formula, symmetry, case, functional, remark, RPBE E_ad(OOH) [eV]
K2BiCu4O8, P2/c, "(010) surface, slab: large", RPBE, relaxed again to a b axis 7% longer than its try's, 4.28
1T-titanium diselenide, P-3m1, "(0001) face, slab: large", RPBE, -, 5.18
AgPd7O12, Pm, "(001) face, slab: large", RPBE, -, 4.67